First-principles data

Calculations on a ZnCl$_2$(100) slab (space group #33) (9.6 Å thick film) with TPSS (remark: doubtful: it includes the strain energy of another functional's geometry) yield a surface energy of 0.21 J/m².